First-principles data

At the rev-vdW-DF2//r²SCAN+rVV10 level, the reaction Mo(CO)6 → Mo(CO)5* + CO at a full inhibitor layer of ethanethiol (bound by EtSH + OH* → C2H5S* + H2O; 4.5 per nm²) on amorphous Al2O3 with 7.2 OH per nm² (1.11 nm² cell) (remark: not checked against measurements; from a constrained structure, not a true saddle; one patch of a glass that a learned potential made; the slab has a lower form) shows a transition-state energy (relative to the separated reactants) of 2.49 eV and an activation barrier (from the adsorbed state) of 2.87 eV.
At the r²SCAN with HSE06 band edges level, an interstitial Fe atom in zinc-blende ZnSe (at the chemical-potential limit giving the lowest formation energy, Δμ(Fe) = 0 eV (elemental reference)) (remark: a lower state may be missing; not checked against measurements) shows a formation energy with Fermi level at valence band top (charge +2) of 0.09 eV, a formation energy with Fermi level at valence band top (charge +1) of 1.04 eV, a formation energy with Fermi level at valence band top (charge 0) of 3.42 eV, a formation energy with Fermi level at valence band top (charge -1) of 6.50 eV and a formation energy with Fermi level in mid gap of 2.25 eV.
According to ωB97M-V/SMD//B3LYP-D4 with no outer waters, aqueous [SnCl(OH)5]²⁻ (octahedral, singlet) has a HOMO energy of -9.686 eV, a LUMO energy (may be a diffuse state) of 0.526 eV, a continuum solvation energy of -867.7 kJ/mol and a dipole moment (about the center of mass) of 1.74 D.
At the r²SCAN with a full core hole level, an O atom (neighbours Ga at 1.80 Å (which has 4 O), Zn at 1.87 Å (4 O), In at 2.14 Å (6 O)) in amorphous In-Ga-Zn oxide (In:Ga:Zn = 1:1:2) (defect-free, quenched sample 4, 1 eV broadening, energy scale calibrated to ZnO's measured peak) (remark: not checked against measurements; a learned potential made the glass) shows a peak cross-section of the O K-edge absorption (1st of 4 peaks) of 1.04 Mb, a peak cross-section of the O K-edge absorption (2nd of 4 peaks) of 0.75 Mb, a peak cross-section of the O K-edge absorption (3rd of 4 peaks) of 0.76 Mb and a peak cross-section of the O K-edge absorption (4th of 4 peaks) of 0.34 Mb.
According to PBE0-D3(BJ), the gas-phase reaction Al(N(CH3)2)2Br → Al(N(CH3)2)2 + Br (remark: not checked against measurements) has a reaction enthalpy at 298 K of 429.4 kJ/mol and a reaction entropy at 298 K and 1 bar of 137 J/(mol K).
At the PBE0-D3(BJ) level, the gas-phase reaction Ga(NEtMe) → Ga + NEtMe (remark: not checked against measurements) shows a bond dissociation enthalpy at 298 K of 292.4 kJ/mol and a reaction entropy at 298 K and 1 bar of 134 J/(mol K).
According to HSE06 hybrid DFT, a Si dangling bond (backed by two O and one Ge) near the interface of SiO2 on Ge(001) (1.1 Å into the amorphous SiO2 from interface 2, total charge +1, reaction: Si-H + H in a bond of the channel → bare Si + H2) (remark: one path at one site in one model; the bonds that change differ from those named; this method missed its lab check) has an energy of the initial state relative to the neutral dangling bond alone, H2 in the gas and a hole at the valence edge of Ge of -0.77 eV and an energy of the final state relative to the neutral dangling bond alone, H2 in the gas and a hole at the valence edge of Ge of -1.19 eV.
According to optB88-vdW on rev-vdW-DF2 geometries, an ordered monolayer of the thiol C6H6S (R-SH → RS* + ½ H2, R = phenyl) on Pt(111) (clean surface) (molecules packed at 5 per nm², 2 to a cell) (remark: not checked against measurements) has a reaction energy per molecule (from the uncoated surface and the gas, negative if favourable) of -1.57 eV.
At the transition-state theory on ωB97M(2)//PBE0-D3(BJ) level, the gas-phase reaction P(tBu)3 → PH(tBu)2 + Me2C=CH2 (remark: not checked against measurements) shows a log10 of the high-pressure rate constant in s⁻¹ (200 °C) of -17.4, a log10 of the high-pressure rate constant in s⁻¹ (300 °C) of -11.9 and a log10 of the high-pressure rate constant in s⁻¹ (400 °C) of -8.0.
According to HSE06-D3(BJ)//r²SCAN+rVV10, the reaction Ge2H6 → GeH2(GeH3)* + H* on Si0.5Ge0.5(100)-(2×1):Cl (1 Cl per dimer atom) (simulation cell cross-section 1.22 nm²) (remark: not checked against measurements; one random arrangement of the alloy) has a reaction energy (from the separated reactants to the adsorbed products) of 0.01 eV.
According to r²SCAN-D4//ωB97X-D3(BJ), the gas-phase dissociative ionization e⁻ + MnCl(CO) → MnCl⁺ + CO + 2 e⁻ (remark: not checked against measurements) has a thermochemical threshold energy at 0 K of 8.89 eV.
At the unimolecular rate theory on ωB97M(2)//PBE0-D3(BJ) level, gaseous Al(CH3)BrCl (10 Pa in 100 Pa N2) (remark: the same calculation in ωB97M-V missed its lab check on main-group rates) shows a log10 of an upper bound on the total one-step unimolecular decomposition rate in s⁻¹ (100 °C) of -31.2, a log10 of an upper bound on the total one-step unimolecular decomposition rate in s⁻¹ (200 °C) of -20.9, a log10 of an upper bound on the total one-step unimolecular decomposition rate in s⁻¹ (300 °C) of -14.4, a log10 of an upper bound on the total one-step unimolecular decomposition rate in s⁻¹ (400 °C) of -9.9 and a temperature at which an upper bound on the total one-step unimolecular decomposition rate reaches 0.01 s⁻¹ of 735 °C.
At the ωB97M-V with measured sublimation enthalpies and rev-vdW-DF2's formation energy of the solid level, the reaction Ti(CH3)Cl3(g) + Al(CH3)3(g) → TiAl(s) + 1/2 C2H6(g) + 3 CH3Cl(g) (remark: this method missed its lab check) shows a reaction enthalpy at 298 K of 2.62 eV.
At the ωB97X-D3(BJ) level, gaseous AuS (name: gold monosulfide) shows a Hirshfeld charge on the Au atom of 0.21 e, a Hirshfeld charge on the S atom of -0.21 e, a Hirshfeld spin population on the Au atom of 0.10 and a Hirshfeld spin population on the S atom of 0.90.
At the r²SCAN ΔSCF on r²SCAN+rVV10 geometries level, a surface Cu atom (bonded to H and 9 Cu, and to B of the adsorbate; 0.1 Å above the adsorbate-free surface's top heavy atom; one of 3 alike) beside intact adsorbed BH3 on adsorbate-free Cu (111) facet (adsorption density 1.14 nm⁻²) (remark: its lab check passed, but had no case like this) shows a core-level Cu 2p3/2 binding energy (from the Fermi level, calibrated to one measured line) of 932.84 eV, a core-level Cu 2p3/2 binding-energy shift (relative to the substrate's own line) of 0.03 eV, an initial-state part of the Cu 2p3/2 shift (relative to the substrate's own line) of 0.12 eV and a final-state (screening) part of the Cu 2p3/2 shift (relative to the substrate's own line) of -0.09 eV.
At the r2SCAN meta-GGA level, an excess oxygen atom in a-TaC (in one cell, at the highest saddle of the easiest endless path, with nearby atoms Ta 1.89, Ta 2.03, C 2.30 Å away, without zero-point energy) (remark: not checked against measurements; for H in metallic glasses such barriers are mostly above the measured ones; a learned potential made the glass) shows an activation energy of permeation (per atom, from triplet O2 gas) of -0.61 eV.